First-principles data

- reaction Ni(Me-amd)2* → Ni(CH3NC(CH3)NCH2)(Me-amd)* + H* on Ni-terminated δ-Ni2Si(100) (axes b < a < c), Me-amd: N,N'-dimethylacetamidinate: harmonic transition-state theory on rev-vdW-DF2 (remark: this method missed its lab check on barriers) log10 of the forward rate constant in s⁻¹ (200 °C) 5.9, log10 of the forward rate constant in s⁻¹ (300 °C) 7.1, log10 of the forward rate constant in s⁻¹ (400 °C) 8.0, log10 of the backward rate constant in s⁻¹ (300 °C, per site at unit coverages) 7.3, log10 of the reaction probability per collision from the gas (300 °C) 0.0
- Ru2Al3 (I4/mmm), Cl bound to the Ru vacancy, 4 Ru and 5 Al around Cl, one Al hop giving V_Al + Al_Ru, vacancy E_f included, Cl uptake from HCl with H2 evolution, removed Ru relative to its elemental phase: r²SCAN+rVV10 on rescaled r²SCAN geometries (remark: not checked against measurements) solution energy (without zero-point energy) 4.63 eV, solution energy (with zero-point energy from r2SCAN) 4.64 eV
- SiH2(NEt2)2 adsorbed on Ru(0001), with a quarter layer of O in hcp hollows (2×2), coverage 0.57 per nm², intact: rev-vdW-DF2 (remark: not checked against measurements; partly dissociated, with a bond stretched by over 18%; at best metastable, as a reacted form is lower in r2SCAN+rVV10; a bond of the surface opens) adsorption energy (negative if bound) -2.15 eV
- the gas-phase reaction Rh(C5Me5)(cod) + H2 → RhH(cod) + C5Me5H, cod: 1,5-cyclooctadiene: transition-state theory on ωB97M-V//PBE0-D3(BJ) (remark: not checked against measurements; the saddle lies below the separated products; oxidative addition wasn't searched) log10 of the rate per molecule in s⁻¹ under 100 Pa of the co-reactant (200 °C) -16.8, log10 of the rate per molecule in s⁻¹ under 100 Pa of the co-reactant (300 °C) -13.2, log10 of the rate per molecule in s⁻¹ under 100 Pa of the co-reactant (400 °C) -10.8